Simulation summary

With r²SCAN, we obtain for H_i defect in amorphous In-Ga-Zn oxide, cation ratio In:Ga:Zn = 10:1:1 (sample-averaged, Fermi level at the conduction band minimum (n-type limit), ½H2 reference) (remark: a learned potential made the glass; not checked against measurements) a formation energy at the most stable site (charge +1) of -1.75 eV and a formation energy at the most stable site (charge -1, counting only the hydride at -1) of 0.96 eV.

Calculations on the splitting of adsorbed O2 into 2 adsorbed oxygen atoms on the rhodium (111) surface bearing 1.3 acetylacetonate groups per square nanometer (1.57 nm² cell, acac: acetylacetonate) with optB88-vdW//rev-vdW-DF2 (remark: the same calculation in rev-vdW-DF2 missed its lab check on clean surfaces' barriers; the clean surface's value is doubtful; the clean surface's cell may differ in width) yield an energy of the transition state less that on the clean surface, both relative to the gas of -0.13 eV.

Calculations on the vacancy-O pair (v_Ga–O_As) in zinc-blende gallium arsenide in F-43m, #216 (charge 0, spin 1, about Cs symmetry, nucleus: Ga with 4 As at 2.44 to 2.47 Å, 2.44 Å from the atom with the most spin, mean of 2 alike) with DD-PBE0 on HSE06 geometries yield a net spin on the atom (in its Voronoi cell) of 0.012 electrons.

With LC-ωPBE-D3(BJ)/SMD//B3LYP-D4, we obtain for the aqueous cleavage of the Si-O bond of Si(OSiH3)2(OH)-OSiH3 (a cluster model of SiO2) by water (helped by NH4⁺) (1 M etchant, 3 more waters treated explicitly, associative channel) (remark: this method missed its lab check; in ωB97M-V/SMD it lies below a neighboring minimum, so is no barrier from that side) a Gibbs energy of the first transition state relative to the separated reactants (Si-O forms and 2 H transfers, 25 °C) of 81.0 kJ/mol, a Gibbs energy of the second transition state relative to the separated reactants (H transfer, 25 °C) of 78.6 kJ/mol and a Gibbs energy of the third transition state relative to the separated reactants (Si-O breaks, 25 °C) of 81.1 kJ/mol.

With BEEF-vdW on rescaled rev-vdW-DF2 geometries, we obtain for B substituting for one Si atom in the outermost atomic layer of Si-terminated NiSi2(111) (remark: the same calculation in rev-vdW-DF2 missed its lab check on pure metals) a substitution energy (B taken from gaseous BH3 minus 3/2 H2, Si returned to solid Si) of 0.35 eV and a segregation energy (from the like site 4.6 Å deep, negative if this site is favored) of -0.30 eV.

With r²SCAN, we obtain for Ar migration by the interstitial mechanism in Al3Sc in Pm-3m (at rest Ar takes a site of Al and pushes that atom out, at the highest saddle for diffusion in three dimensions, Ar next to 3 Al and 2 Sc, host Al displaced off the lattice sites) a vibrational energy ħω of Ar in the fixed host (lower of two modes across the path) of 33 meV and a vibrational energy ħω of Ar in the fixed host (higher of two modes across the path) of 37 meV.

Calculations on an adlayer of CH on Mo/Si-terminated tetragonal MoSi2(110) (1.25 nm² cell) with rev-vdW-DF2 (remark: the surface itself rearranges; may be far too high, as forms that rebuild the surface were set aside) yield a work function (9.6 per nm²) of 4.04 eV and a mean Bader charge per adsorbate (9.6 per nm²) of -1.54 e.

With ωB97M-V//ωB97X-D3(BJ), we obtain for gaseous NbF3(NCO) (name: trifluoro(isocyanato)niobium) (remark: not checked against measurements; a ground state's spin is unsure; spin-contaminated) an adiabatic electron affinity of 1.81 eV.

Calculations on strontium-doped HfO2 in the polar Pca2_1 phase, Sr on 3.12% of cation sites with compensating V_O on 1.56% of O sites (unstressed, one Hf31SrO63 special quasi-random structure, single-domain, long axis labelled 1, positive 3 along the polarization relative to the fluorite parent phase) with PBEsol (remark: not checked against measurements) yield a piezoelectric constant d33 of -2.0 pm/V, a piezoelectric constant d31 of -2.3 pm/V, a piezoelectric constant d32 of -2.4 pm/V, a piezoelectric constant d15 of -2.8 pm/V, a piezoelectric constant d24 of 6.8 pm/V and a piezoelectric constant d33,f of a clamped film (along c) of -3.55 pm/V.

Calculations on rock-salt yttrium antimonide in Fm-3m, #225 (structure optimized with r2SCAN) with r²SCAN (remark: without dispersion, so weakly bound layers or chains may lie too far apart) yield a ballistic conductance per area (across the (001) plane) of 0.0941 ×10¹⁵ S/m², a ballistic conductance per area (across the (110) plane) of 0.0961 ×10¹⁵ S/m² and a ballistic conductance per area (across the (111) plane) of 0.0981 ×10¹⁵ S/m².

Calculations on the reaction O-SiH2(NEt2)* + NH2 → O-SiH2(NEtCHMe)* + NH3 (hydrogen abstraction by a radical; following O-H* + SiH2(NEt2)2 → O-SiH2(NEt2)* + HNEt2; the grafted Si is bonded to one O of the surface) on α-cristobalite SiO2(101) with a single-silanol surface concentration of 4.9 × 10¹⁴ cm⁻² (periodic cell with a 1.63 nm² cross section) with RPBE//r2SCAN+rVV10 (remark: not checked against measurements; no other adsorption site was searched) yield an adsorption energy before reaction (negative if bound) of 0.00 eV.

With ωB97X-D3(BJ) (ωB97X-V for some structures), we obtain for an intermediate in the gas-phase ligand-exchange reaction MoBr4 + BH3 → MoHBr3 + BH2Br (total spin 1, having the pre-existing bonds as well as the new ones) an entropy at 298 K and 1 bar relative to the separated reactants of -139.3 J/(mol K).

With r²SCAN, we obtain for H_i defect in amorphous In-Ga-Zn oxide, cation ratio In:Ga:Zn = 3:1:2 (independent structural model 4 with 168 atoms) (remark: a learned potential made the glass; the activation energy is too high, to judge by measurements) a long-range migration barrier from the deepest site (charge +1) of 1.15 eV.

With RPBE//rev-vdW-DF2, we obtain for adsorbed NH2 on the Ni-terminated (100) surface of δ-Ni2Si (axis convention b < a < c) (remark: the same calculation in rev-vdW-DF2 missed its lab check) a formation energy (against NH3(g) and H2(g)) of -0.32 eV.

Calculations on the reaction GeCl4 → GeCl3* + Cl* on OH-terminated amorphous Al2O3 (7.2 OH nm⁻²) (10 Pa gas pressure, 1.11 nm² cell) with transition-state theory on r2SCAN+rVV10 (remark: this method missed its lab check on sticking probabilities; a lower path may exist; a product has no bond to the surface, and might desorb; includes a surface proton's move; one patch of a glass that a learned potential made; the product can fall back, so it assumes a further step that takes 1 s; the saddle may be that of another motion; the slab has a lower form; with estimated vibrations) yield a log10 of the net rate per site in s⁻¹, ignoring competing reactions (150 °C) of -0.9, a log10 of the net rate per site in s⁻¹, ignoring competing reactions (250 °C) of -3.1, a log10 of the net rate per site in s⁻¹, ignoring competing reactions (350 °C) of -4.8 and a log10 of the net rate per site in s⁻¹, ignoring competing reactions (450 °C) of -6.0.

Calculations on diffusion of the Zr_Al-v_Al complex in wurtzite aluminum nitride in P6_3mc, #186 (path: the lowest for long-range travel, charge -2) with r²SCAN (remark: a rival form or path lies close; not checked against measurements) yield a lowest principal value of the saddle's elastic dipole less the ground state's orientation average (positive if it expands the crystal) of -6.8 eV, a middle principal value of the saddle's elastic dipole less the ground state's orientation average (positive if it expands the crystal) of -0.4 eV and a highest principal value of the saddle's elastic dipole less the ground state's orientation average (positive if it expands the crystal) of 16.3 eV.

With PBE0-D3(BJ)//ωB97X-D3(BJ), we obtain for the gas-phase ion-pair formation e⁻ + Ru(acac)(CO)2 → Ru(acac)(CO)⁻ + CO⁺ + e⁻ (acac: acetylacetonato) (remark: not checked against measurements; a ground state's spin is unsure) a thermochemical threshold energy at 0 K of 15.25 eV.

With PBE0-D3(BJ)/SMD//B3LYP-D4 with no outer waters, we obtain for the aqueous conversion of [Cu(C2H7NO)(H2O)4]²⁺ (octahedral, doublet, ligand bound by 1 alcohol OH and 1 amine N, protonated at coordinated alcohol O) to [Cu(C2H7NO)(H2O)3]²⁺ (square pyramidal, doublet, ligand bound by 1 alcohol OH and 1 amine N, protonated at coordinated alcohol O) (balanced by liquid water; ligand, in any protonation state: ethanolamine) (remark: not checked against measurements) a standard Gibbs energy change at 25 °C of 0.8 kJ/mol.

Calculations on the Pd interstitial at an extrinsic (111) SF in silicon (Si) in Fd-3m, #227 (charge state 0, relative to its most stable bulk site) with r2SCAN (VASP) (remark: not checked against measurements) yield a site energy (0.4 Å from the fault's middle, beside 4 Si) of 0.000 eV, a site energy (2.1 Å from the fault's middle, beside 6 Si) of -0.060 eV, a site energy (3.1 Å from the fault's middle, beside 8 Si) of 0.028 eV and a site energy (12.2 Å from the fault's middle, beside 4 Si) of 0.001 eV.

Calculations on InAs (F-43m) with Te on 3.12% of the As sites (5.6×10²⁰ cm⁻³) (periodic array of neutral dopants, at the undoped r2SCAN+rVV10 lattice, no spin-orbit coupling) with HSE06 on r2SCAN geometries (remark: this method missed its lab check; the sampled k-points may miss some valleys) yield a rise of the absorption edge (undoped host with as many electrons in jellium) of 1.449 eV, an optical effective mass (undoped host with as many electrons in jellium) of 0.228 m_e and a unscreened plasma energy (undoped host with as many electrons in jellium) of 1.83 eV.

With HISS, we obtain for nitrogen incorporated in place of oxygen in an amorphous In-Zn-O network (In-to-Zn ratio of 1 to 2) (on a fourfold O site with Zn (1.96, 2.03 Å) and In (2.06, 2.46 Å) neighbors in the pristine host, Fermi energy at the conduction band edge, with respect to ½N2 and ½O2) (remark: a learned potential made the glass; not checked against measurements, and a related check on crystals missed; a single hole may be bound too weakly; one site in one model) a formation energy (charge 0) of 4.66 eV.

With r²SCAN, we obtain for F on O's site in amorphous In-Ga-Zn oxide (In:Ga:Zn = 1:3:2) (at an O site originally bonded to Ga at 1.79 Å, Zn at 1.94 Å, Zn at 2.10 Å, In at 2.41 Å) (remark: a learned potential made the glass; not checked against measurements; one site in one model) a reaction energy of filling the O vacancy (negative if favourable) (from ½F2, charge 0 when empty and +1 when filled, Fermi level at the conduction band minimum) of -3.85 eV and a reaction energy of filling the O vacancy (negative if favourable) (from ½F2, charge +2 when empty and +1 when filled, Fermi level at the conduction band minimum) of -4.88 eV.

Calculations on the gas-phase DI channel e⁻ + TaF(NH2) → 2e⁻ + Ta(NH2)⁺ + F with B2GP-PLYP-D3(BJ)//ωB97X-D3(BJ) (remark: not checked against measurements; a ground state's spin is unsure; spin-contaminated) yield a thermochemical threshold energy at 0 K of 13.42 eV.

Calculations on a Si atom (bonded to 1 O at 1.66 Å and 2 Si at 2.38 Å; 1.5 Å from the defect's centre; 0.9 Å into the Si from the interface) at an O vacancy (charge 0; 0.3 Å into the Si from the interface) in a stack of SiO2 on Si(001) under 1.5% biaxial tension with PBEsol ΔSCF on HSE06 geometries (remark: atoms' shifts narrowly missed their lab check; one small model of the interface; the frozen core made Si's shifts 12% too large in test molecules) yield a core-level Si 2p binding-energy shift (relative to the mean line inside the Si without the defect) of 1.04 eV, an initial-state part of the Si 2p shift (relative to the mean line inside the Si without the defect) of 0.87 eV and a final-state (screening) part of the Si 2p shift (relative to the mean line inside the Si without the defect) of 0.17 eV.

Calculations on an isolated [111] wire in vacuum, 0.77 nm in diameter, of silver (Ag) in Fm-3m, #225 (19 atoms per unit cell, T = 300 K, transport along the wire axis) with PBEsol on rescaled r2SCAN geometries (remark: not checked against measurements) yield a ballistic conductance of 5.88 G₀, a ballistic conductance per cross-sectional area of 1.01 ×10¹⁵ S/m², a ratio to the bulk's ballistic conductance per area of 1.15 and a ratio to the bulk's conductivity (at the same constant relaxation time) of 0.833.

With r²SCAN, we obtain for a free-standing 1.07 nm thick (100) film of Cu in Fm-3m (6 atomic layers, 300 K, current along [001]) (remark: not checked against measurements) a ballistic conductance per width (Fermi level shifted by -0.2 eV) of 13.7 G₀/nm, a ballistic conductance per width (Fermi level shifted by -0.1 eV) of 13.8 G₀/nm, a ballistic conductance per width (Fermi level shifted by +0.1 eV) of 14.3 G₀/nm and a ballistic conductance per width (Fermi level shifted by +0.2 eV) of 14.7 G₀/nm.

Calculations on an O atom (bonded to 3 Ru of the surface) of the adsorbed product of the step RuO4 → RuO3* + O* on bare Ru(0001) surface (adsorption density 0.99 nm⁻²) with PBEsol ΔSCF on r2SCAN+rVV10 geometries (remark: its lab check passed, but had no case like this; the product may have lower forms) yield a core-level O 1s binding energy (from the Fermi level, calibrated to one measured line) of 530.60 eV.

With r2SCAN ΔSCF, we obtain for a Ga atom (neighbours O at 1.82, 1.83, 1.88 and 2.03 Å; nearest metal Ga at 2.73 Å; 1.92 Å from the defect) at an O vacancy (charge +2; the missing O was bonded to 3 Ga and 1 Zn; nearest metals Ga at 1.9 Å, Zn at 2.4 Å, Ga at 2.4 Å, Ga at 2.5 Å and Ga at 3.2 Å) in amorphous Ga-Zn oxide (Ga:Zn = 5:1) (remark: not checked against measurements; a learned potential made the glass; without the cell's charged background, about 0.2 eV higher per unit of positive charge) a core-level Ga 2p binding-energy shift (relative to its element's mean in the defect-free film) of 1.01 eV.

Calculations on HfCl4 adsorption on isolated single-layer h-BN without a substrate (adsorbed without dissociation, 0.74/nm²) with RPBE-D3//r2SCAN+rVV10 (remark: not checked against measurements) yield an adsorption energy (negative if bound) of -0.39 eV.

Calculations on an O atom (bonded to 3 In and 1 Ga; 3.29 Å from the defect) at an O vacancy holding two H (charge +2; as one H on metal and a hydroxyl; the missing O was bonded to 2 In and 2 Zn; nearest metals In at 2.0 Å, Zn at 2.2 Å, In at 2.4 Å, Zn at 2.7 Å and Zn at 3.1 Å) in amorphous phase of In-Ga-Zn-O with 3:1:1 cation stoichiometry with LAK on r2SCAN geometries (remark: such values missed their lab check; a learned potential made the glass) yield a quadrupole coupling C_Q of ¹⁷O of -1.19 MHz.

With PBE0-D3(BJ)//ωB97X-D3(BJ), we obtain for the gas-phase dissociative electron attachment e⁻ + ZnCl(iPr-amd) → Zn(iPr-amd)⁻ + Cl (iPr-amd: N,N'-diisopropylacetamidinato) (remark: not checked against measurements) a thermochemical threshold energy at 0 K of 3.72 eV.

Calculations on the gas-phase dissociation TeH(SMe) → TeH + SMe with ωB97M-V//ωB97X-D3(BJ) (remark: not checked against measurements) yield a bond dissociation energy at 0 K of 2.01 eV.